At the ωB97M-V//ωB97X-D3(BJ) level, the gas-phase dissociative electron attachment e⁻ + GeF4(py) → GeF3(py)⁻ (as loosely held pieces) + F (py: pyridine) (remark: not checked against measurements) shows a thermochemical threshold energy at 0 K of 1.72 eV. At the PBE0-D3(BJ)//ωB97X-D3(BJ) level, the gas-phase dissociative electron attachment e⁻ + Ru(EtCp)2 → Ru(EtCp) + EtCp⁻ (remark: not checked against measurements) shows a thermochemical threshold energy at 0 K of 4.24 eV.